crystal & symmetry & case & theory & calculated smallest direct gap [eV] \\
\hline
Ga$_2$AlSbAs$_2$ & Cm, no. 8 & -1% biaxial strain in the (001) plane & r²SCAN & 1.042 \\
Ba$_3$Al$_2$TiO$_8$ (barium aluminum titanium oxide) & Cm, no. 8 & - & PBEsol & 2.340 \\